Calculated properties

Calculations on tetragonal AmCuRa2O6 (space group I4/mmm) with r2SCAN+U yield a formation energy of -2.4 eV atom⁻¹.

With r2SCAN, we obtain for HfPd5Sb (space group P4/mmm) a formation energy of -0.7 eV atom⁻¹.

Calculations on monoclinic Al3Pd7 (space group C2/m) with r2SCAN yield a formation energy of -0.8 eV atom⁻¹.

With r2SCAN, we obtain for RuCu2Zn5 (space group I4/mmm) a formation energy of -0.1 eV atom⁻¹.

Calculations on orthorhombic Al4Pt2Sr (space group Pnma) with r2SCAN yield a formation energy of -0.8 eV atom⁻¹.

Calculations on tetragonal Bi3SnPd12 (space group P4/mmm) with r2SCAN yield a formation energy of -0.3 eV atom⁻¹.

Calculations on monoclinic La2OSe2 (space group P21/c) with r2SCAN yield a formation energy of -2.9 eV atom⁻¹.

Calculations on monoclinic C5H3AgN6 (space group P21/c) with r2SCAN+rVV10 yield a formation energy of 0.2 eV atom⁻¹.

Calculations on Rb3TlO3 (space group C2/m) with r2SCAN yield a formation energy of -1.2 eV atom⁻¹.

Calculations on orthorhombic RhY4Se2 (space group Cmcm) with r2SCAN+rVV10 yield a formation energy of -1.4 eV atom⁻¹.

With r2SCAN, we obtain for orthorhombic FeZr3C (space group Cmcm) a formation energy of -0.4 eV atom⁻¹.

Calculations on Hf2Au2In (space group P42/mnm) with r2SCAN yield a formation energy of -0.5 eV atom⁻¹.

With r2SCAN+rVV10, we obtain for triclinic C8H18Cl2N2O2Zn (space group P-1) a formation energy of -0.4 eV atom⁻¹.

With r2SCAN, we obtain for thiospinel Ti2MgS4 a formation energy of -1.6 eV atom⁻¹.

With r2SCAN, we obtain for monoclinic B4TeO8 (space group C2/c) a formation energy of -2.2 eV atom⁻¹.

With r2SCAN, we obtain for Cu7Zn4Ge (space group P-1) a formation energy of 0.0 eV atom⁻¹.

Calculations on orthorhombic Ga3NiLa4 (space group Pmm2) with r2SCAN yield a formation energy of -0.6 eV atom⁻¹.

Calculations on orthorhombic Bi2Ni3 (space group Ibam) with r2SCAN yield a formation energy of 0.1 eV atom⁻¹.

Calculations on Li3CeTh2Se6 (space group C2/m) with r2SCAN yield a formation energy of -1.8 eV atom⁻¹.

With r2SCAN+rVV10, we obtain for tetragonal Pt3MgBa2Sb4 (space group P-4m2) a formation energy of -0.9 eV atom⁻¹.

With r2SCAN, we obtain for cubic ZnMgYCa (space group F-43m) a formation energy of -0.1 eV atom⁻¹.

With r2SCAN, we obtain for orthorhombic NiFeTa2 (space group Amm2) a formation energy of -0.1 eV atom⁻¹.

Calculations on monoclinic GaPt3Pd2 (space group C2/m) with r2SCAN yield a formation energy of -0.3 eV atom⁻¹.

Calculations on HfCo3B2 (space group P6/mmm) with r2SCAN yield a formation energy of -0.5 eV atom⁻¹.